First-principles data

HSE06 predicts that rhombohedral SnGeSSe in R3m, no. 160 (under 0.5 GPa pressure) has a computed energy gap of 0.5 eV.
r2SCAN gives cubic K3SH in Pm-3m, no. 221 a computed energy gap of 3.7 eV.
WC gives monoclinic CdZnHg2SeTe3 in Cm, no. 8 (remark: doubtful: the gap is so narrow that the bands may be crossed or inverted) a computed energy gap of 0.0 eV.
r2SCAN gives monoclinic K2CaZrS4 in P2/m, no. 10 a computed energy gap of 1.5 eV.
HISS gives In2Ga2S3Se in Cm (+1% biaxial strain in the (100) plane) a computed energy gap of 2.0 eV.
HSE06 predicts that trigonal SrMg2P2 in P-3m1, no. 164 (+0.8% [0001] uniaxial strain) has a computed energy gap of 2.1 eV.
Measurements on unstrained ZnSe (F-43m) find a band gap of 2.8 eV (0 K). PBEsol+D3(BJ) predicts that zinc blende ZnSe (strained +3.38% in shear between [110] and [001]) has a computed energy gap of 1.3 eV.
HISS+SOC gives monoclinic ordered MoS1.5Te0.5 in Pm, no. 6 a computed energy gap of 1.3 eV.